Calculated properties

tetragonal Ba2MgS2Cl2 (I4/mmm) | HSE06 | calculated band gap 3.57 eV
hexagonal Zr2As (P-62m), on the lattice of Ti2As | optB88-vdW (remark: doubtful: the average over energy may be far from the value at the Fermi level itself, and can even change the other way) | density of states within about 0.2 eV of the Fermi level 0.678 states/eV per atom